- Ag3AlTe3 [C2221]: r2SCAN+rVV10 density 6.26 g/cm³, energy above competing phases 57 meV/atom, cohesive energy 3.15 eV/atom
- CuHg3O4 [C2/c]: r2SCAN+U volume 14.4 Å³/atom
- ErScZr2Ru4 [P4/mmm], (110) surface: r2SCAN meta-GGA surface energy 2.20 J/m2
- hexagonal ZnLu2S4 [#186]: r2SCAN meta-GGA density 5.74 g/cm³, energy above competing phases 22 meV/atom, cohesive energy 5.05 eV/atom